Calculated properties

[r²SCAN] Ba2Ag6Al11 [R-3m]: average volume per atom = 19.3 Å^3/atom